With r2SCAN+rVV10, we obtain for orthorhombic ScOBr in Pmmn a total magnetic moment per atom of 0.00 Bohr magnetons per atom.